DFT results

r2SCAN+rVV10 gives BaTiO₃ perovskite ((001) film at -3% biaxial strain, space group P4mm, pseudocubic axes a ≤ b) (remark: not checked against measurements; the cell is polar, so this may be a frozen ferroelectric's response) an ionic dipole moment per unit volume from formal charges of 31.0 μC/cm2.
r2SCAN meta-GGA predicts that an O atom (bonded to 4 Zn; to 2 In and 3 Zn without the defect; 3.81 Å from the defect) at an O vacancy (charge +2; the missing O was bonded to 4 In; nearest metals In at 2.1 Å, In at 2.2 Å, In at 2.4 Å, In at 2.8 Å and Zn at 3.0 Å) in amorphous indium zinc oxide with an atomic In:Zn ratio of 1:2 (remark: not checked against measurements; a learned potential made the glass; includes a lasting rearrangement of the glass; without the cell's charged background, about 0.2 eV higher per unit of positive charge; with the core hole its sign may differ) has an O 1s XPS binding energy shift (initial-state approximation) referenced to the mean of all O sites in the defect-free film of 0.03 eV and a ΔEB(O 1s, initial state) with respect to the same site in the defect-free cell of -0.61 eV.
HSE06 on r2SCAN geometries gives a Ga atom (bonded to 5 O at 1.90 to 2.00 Å) in a-Ga₂O₃ (defect-free, quenched sample 3) (remark: such values missed their lab check; a learned potential made the glass) a ⁷¹Ga quadrupolar coupling constant C_Q of 13.6 MHz.
LAK on r2SCAN geometries predicts that 4H-SiC (P63mc) with a substitutional B concentration of 1.0×10²¹/cm³ (2.08% of C lattice sites) (periodic array of neutral dopants, site beside 4 Si (quasi-cubic), at the undoped r2SCAN lattice, site symmetry 3m, no spin-orbit coupling) (remark: not checked against measurements; another form is close in energy, and other methods may prefer it) has a dopant-induced shift of the lowest split conduction-band-edge level in the minority spin channel of 0.025 eV, a minority-spin spectral weight of the lowest CBM sublevel of 63 %, a shift due to doping of the second-lowest minority-spin level arising from the splitting of the conduction band minimum (CBM) of 0.113 eV, a minority-spin spectral weight carried by the second-lowest level arising from the splitting of the conduction band minimum (CBM) of 24 %, a shift on doping of the third-lowest level into which the conduction band edge splits (minority spin) of 0.206 eV and a spectral weight of the third-lowest level into which the conduction band edge splits (minority spin) of 12 %.
HISS gives a vacant Si site near the interface between a pseudomorphic Si₀.₅Ge₀.₅ layer and its Si(001) substrate (4.9 Å into the Si0.5Ge0.5 from interface 1, at a site bonded to 2 Ge + 2 Si, Fermi level at the VBM of Si0.5Ge0.5, against Si) (remark: one site in one model; not checked against measurements) a formation energy, charge state 0 of 3.69 eV, a formation energy, charge state -1 of 4.21 eV and a formation energy, charge state -2 of 5.06 eV.
transition-state theory on ωB97M(2)//PBE0-D3(BJ) gives the gas-phase reaction Ir(iPr-amd)(C2H4)2 + NH3 → Ir(NH2)(C2H4)2 + HiPr-amd (iPr-amd: N,N'-diisopropylacetamidinato) (remark: not checked against measurements; the saddle lies below the separated products; the barrier from the reactants' complex may be much higher) a decadic logarithm of the rate per molecule (s⁻¹) at T = 200 °C with 100 Pa of the co-reactant of -7.0, a decadic logarithm of the rate per molecule (s⁻¹) at T = 300 °C with 100 Pa of the co-reactant of -4.1 and a decadic logarithm of the rate per molecule (s⁻¹) at T = 400 °C with 100 Pa of the co-reactant of -2.0.
harmonic transition-state theory on r2SCAN+rVV10//rev-vdW-DF2 gives the Al(C₂H₅)₂ + RhCl(CO)₂ → Al(C₂H₅)₂Cl + Rh(CO)₂ reaction with all species adsorbed on Al/Rh-terminated RhAl(110) (remark: the same calculation in rev-vdW-DF2 missed its lab check on barriers) a log10 k_fwd (s⁻¹ per site, unit coverages) at 200 °C of 9.9, a log10 k_fwd (s⁻¹ per site, unit coverages) at 300 °C of 10.7, a log10 k_fwd (s⁻¹ per site, unit coverages) at 400 °C of 11.2 and a 300 °C reverse rate constant per site at unit coverages, log10(k/s⁻¹) of 4.2.
r2SCAN on r2SCAN+rVV10 geometries predicts that one HCl molecule in OSG network (SiCOH) of composition Si₃₂C₁₆O₄₈H₃₂ whose bridging units are 25% CH₂ (at one cell's lowest site, centred 3.13 Å from the nearest atom of the undisturbed glass, closest contact H to O 1.82 Å) (remark: not checked against measurements; the glass is a bond-switching model) has a ΔE_sol (free gas → dissolved state, negative if exothermic) of -0.30 eV.
r2SCAN meta-GGA predicts that Pd₅GaP (palladium gallium phosphide) (P4/mmm, #123) (r2SCAN structure) (remark: the lattice has imaginary phonons at 295 K in one or more functionals) has a ρ₀λ product along a (constant mean free path approximation) of 43.2 ×10⁻¹⁶ Ω m², a c-axis ρ₀λ figure of merit in the constant-mean-free-path approximation of 28.6 ×10⁻¹⁶ Ω m² and a product of bulk resistivity and electron mean free path ρ0λ (constant λ, conductivity averaged over directions) of 36.9 ×10⁻¹⁶ Ω m².
optB88-vdW//rev-vdW-DF2 predicts that the reaction cyclo[C(O)CCHCHCCHCHCH2]* → CCHCHCCHCHCH2CO* on Rh(211) (remark: not checked against measurements) has a ΔEr (each adsorbed species calculated separately) of -1.05 eV.
r2SCAN (VASP) gives Te on P's site at the intrinsic stacking fault on (111) in AlP (F-43m) (charge +1) a Bader charge of Te at the site nearest the fault plane of -1.4 e, a d_min(Te–Al) at the site closest to the fault plane of 2.654 Å, a distance of the Te atom from its nominal position when occupying the site nearest the fault plane of 0.01 Å, a QTAIM charge of Te at a site remote from the fault of -1.4 e, a minimum Te–Al distance far from the fault plane of 2.649 Å and an off-center displacement of Te far from the fault of 0.00 Å.
B2GP-PLYP-D3(BJ)//ωB97X-D3(BJ) gives the electron-impact fragmentation of CClBr₃ gas into the cation CClBr₂⁺ and the atomic anion Br⁻ (remark: not checked against measurements) a thermochemical reaction threshold ΔE(0 K) of 6.81 eV.